Calculated properties

r²SCAN run on MgFeF₄, (100)-cut slab, thickness ≈ 10 Å, indexed as {110} in the underlying tetragonal cell, H substituted for the outermost F finished: largest spin moment on one atom = 3.509 μB